formula & symmetry & system & theory & remark & formation energy [eV] \\
\hline
In2GaAlN4 & I-4 & neutral gallium antisite on the indium site (GaIn) (site 1 of 2), vs. pure elements, 32 atoms/cell & PBE & doubtful: it includes the strain energy of another functional's geometry & -1.17 \\
PtIrW$_{2}$ & No. 25 & neutral Pt vacancy defect, 32-atom simulation cell, with respect to the elemental phases & PBE & - & 3.50 \\
Al6PAs3Sb2 & Pmm2 & neutral As vacancy (site 2 of 3), 24-atom cell, from the pure elements & SCAN & doubtful: it includes the strain energy of another functional's geometry & 3.81 \\
β-Ag2Te & P21/c & neutral Cu interstitial, 24-atom cell, Te-rich & r²SCAN+SOC & doubtful: it includes the strain energy of another functional's geometry & 1.03 \\
Mo$_{2}$S$_{2}$SeTe & No. 156 & neutral Se vacancy defect, 24-atom simulation cell, with respect to the elemental phases & r2SCAN & doubtful: it includes the strain energy of another functional's geometry & 2.97 \\
Ni$_{4}$SiGe$_{3}$ & No. 6 & neutral Si vacancy defect, 32-atom simulation cell, with respect to the elemental phases & r2SCAN & doubtful: it includes the strain energy of another functional's geometry & 1.98 \\
SiGe & No. 26 & neutral Si vacancy defect (next to 2 Ge and 2 Si), in the germanium-rich limit, using a cell of 24 atoms & SevenNet-l3i5 (machine-learned potential) & - & 1.70 \\
Sn4Si4C5Ge3 & Pm & neutral Ge-on-Si antisite (site 2 of 4), 32-atom cell, from the pure elements & SevenNet-l3i5 (machine-learned potential) & - & 0.74 \\
cotunnite-type CaH$_{2}$ & - & neutral H vacancy defect (11-fold site), in the calcium-rich limit, using a cell of 24 atoms & revPBE & doubtful & 0.35 \\
InSc$_{3}$YN$_{5}$ & No. 8 & neutral Li interstitial defect, 30-atom simulation cell, with respect to the elemental phases & PBEsol & - & 2.01 \\
Bi$_{2}$YLi$_{3}$ & No. 164 & neutral Y vacancy defect, 36-atom simulation cell, with respect to the elemental phases & PET-OMat-S (machine-learned potential) & - & 3.14 \\
InAlO3 & R3c & neutral Al vacancy, 40-atom cell, from the pure elements & MACE-MPA-0 (machine-learned potential) & - & 10.34 \\
Ga$_{4}$PtRhLi$_{2}$ & No. 166 & neutral Li vacancy defect, 32-atom simulation cell, with respect to the elemental phases & PBE & - & 0.61 \\
zircon-type LuPO$_{4}$ & No. 141 & neutral P-on-Lu antisite, 36-atom simulation cell, with respect to the elemental phases & PBEsol & - & 8.88 \\
stishovite (SiO2) & P42/mnm & neutral O vacancy, 24-atom cell, O-rich & LDA & doubtful & 7.11 \\
Na$_{3}$OCl & No. 221 & neutral Na vacancy defect, 35-atom simulation cell, with respect to the elemental phases & PBEsol & - & 2.69 \\
Cu$_{2}$ZrHfSi$_{4}$ & No. 99 & neutral Si vacancy defect (site 3 of 3), 32-atom simulation cell, with respect to the elemental phases & PBE & - & 2.22 \\
GeC & No. 160 & neutral Ge vacancy defect (site 4 of 5), in the germanium-rich limit, using a cell of 30 atoms & PBEsol & - & 7.08 \\
LiSi2N3 & Cmc21 & neutral Si vacancy, 36-atom cell, from the pure elements & r2SCAN & - & 11.55 \\
Al$_{2}$AsSb & No. 156 & neutral Sb vacancy defect, 36-atom simulation cell, with respect to the elemental phases & SevenNet-l3i5+D3(BJ) (machine-learned potential) & - & 2.29 \\
CdFeCs$_{2}$C$_{6}$N$_{6}$ & No. 225 & neutral C-on-N antisite, 32-atom simulation cell, with respect to the elemental phases & PBE & - & 3.83 \\
NbReSi & P31m & neutral Re-on-Si antisite (6-fold site), 27-atom cell, from the pure elements & PET-OMat-S (machine-learned potential) & - & 2.42 \\
Zn$_{3}$CdTe$_{4}$ & No. 156 & neutral Cd interstitial, 32-atom simulation cell, with respect to the elemental phases & r2SCAN & doubtful: it includes the strain energy of another functional's geometry & 2.23 \\
willemite-II Si$_{3}$N$_{4}$ & No. 220 & neutral H interstitial defect, in the nitrogen-rich limit, using a cell of 28 atoms & r2SCAN & doubtful: it includes the strain energy of another functional's geometry & 3.82 \\
Zn$_{4}$SO$_{3}$ & No. 215 & neutral Zn vacancy defect, 32-atom simulation cell, with respect to the elemental phases & PBEsol & doubtful: it includes the strain energy of another functional's geometry & 4.51 \\
AlFe$_{2}$Mn & No. 139 & neutral Fe-on-Mn antisite, 32-atom simulation cell, with respect to the elemental phases & PBEsol & - & 0.35 \\
Hf2TaS5Se & P3m1 & neutral S vacancy (site 2 of 5), 36-atom cell, from the pure elements & PET-MAD-S 1.6 (machine-learned potential) & doubtful: it includes the strain energy of another functional's geometry & 3.93 \\
B$_{2}$NP & No. 160 & neutral P-on-B antisite (next to 3 N and 1 P), 28-atom simulation cell, with respect to the elemental phases & PBE & - & 2.31 \\
monoclinic Sc$_{2}$O$_{3}$ & - & neutral Sc vacancy defect (site 3 of 3), in the scandium-rich limit, using a cell of 45 atoms & PBE & - & 12.37 \\
MoSSe & No. 187 & neutral Se vacancy defect, 24-atom simulation cell, with respect to the elemental phases & LDA & doubtful: it includes the strain energy of another functional's geometry & 2.93 \\
Pt$_{2}$Ti$_{2}$GeSi & No. 160 & neutral Ti vacancy defect (site 1 of 2), 24-atom simulation cell, with respect to the elemental phases & PBE & doubtful: it includes the strain energy of another functional's geometry & 4.26 \\
Ni$_{3}$S$_{4}$ & No. 141 & neutral Ni-on-S antisite, in the nickel-rich limit, using a cell of 28 atoms & LDA & doubtful: it includes the strain energy of another functional's geometry & 1.47 \\